Crystal	Symmetry	Method	Enthalpy of formation [eV per atom]
ordered Sn0.5Ge0.25Si0.25O2	P2	r2SCAN	-2.05